We ran r²SCAN+rVV10 with HSE06 band edges on matlockite-type PbBrF(001) deposited on rhombohedral Al₄C₃(0001) and found that its valence band lineup (PbBrF measured from Al₄C₃) is -2.96 eV and its conduction band lineup (PbBrF measured from Al₄C₃) is -1.85 eV.
We ran r²SCAN+rVV10 with HSE06 band edges on orthorhombic OsP₂(101) deposited on cubic NaBr(100) and found that its valence band lineup (OsP₂ measured from NaBr) is 2.41 eV and its conduction band lineup (OsP₂ measured from NaBr) is -1.55 eV.